tetragonal HfSiO$_{4}$ in No. 141, Si vacancy paired with an O vacancy, charge -1, spin 1/2, about C1 symmetry, nucleus: Si with 4 O at 1.62 to 1.63 Å, 3.74 Å from the atom with the most spin by HSE06 (remark: this charge is never the stable one; the isotropic part lacks core polarization) → principal ²⁹Si hyperfine value (smallest in size) -22.5 MHz, principal ²⁹Si hyperfine value (middle in size) -22.7 MHz, principal ²⁹Si hyperfine value (largest in size) -31.0 MHz